SrMg<sub>2</sub>FeH<sub>8</sub> (space group P-3m1) was studied in r2SCAN+SOC, where its spin splitting of the valence band equals 0.00 meV, its spin-splitting parameter α of the valence band equals 0.00 eV Å, its spin splitting Δ<sub>CB</sub> equals 0.00 meV and its linear spin-splitting coefficient of the conduction band equals 0.00 eV Å.